DFT results

Ba2H2S (P-3m1), pressure: 8 GPa | BLYP (remark: without LO-TO splitting) | highest phonon wavenumber at q = 0 (without LO–TO splitting): 872 cm-1